First-principles data

| Compound | Method | Remark | Φ_Bn [eV] | Φ_Bp [eV] |
|---|---|---|---|---|
| P4/mmm FeNi(001) on Pnma SrSnO3(010) | r2SCAN+rVV10 with HSE06 band edges | this method failed a lab check: a barrier's change between two metals on one substrate | 0.356 | 3.22 |